- a C dangling bond (backed by three Si, a C adatom over a second-layer C) near the interface of SiO2 on the polar faces of 4H-SiC, 0.4 Å into the amorphous SiO2 from interface 1, the Si face, (0001), of 4H-SiC against SiO2: r²SCAN (remark: one site in one model; one charge is only metastable; the same calculation in HSE06 missed its lab check) (0/-1) charge transition level above the VBM of 4H-SiC 2.85 eV